Simulation summary

crystal & symmetry & case & method & result \\
\hline
hexagonal Ni$_2$SbSn & P-6m2, no. 187 & +2.4% biaxial strain parallel to (0001), zero out-of-plane strain & r2SCAN & mean density of states in a window of roughly ±0.2 eV centred on E$_F$ 0.501 states/eV per atom; average v$_F$ 6.567 10⁵ m/s; isotropically averaged Drude plasma energy 6.172 eV; basal-plane Drude plasma energy ħω_p 6.833 eV; intraband plasma frequency ω$_p$ (E ∥ c) 4.573 eV; ρ × λ (directional average) 10.04 10⁻¹⁶ Ω m² \\
Sc5Ru & C2/m & - & r2SCAN & V/N 22 A^3/atom \\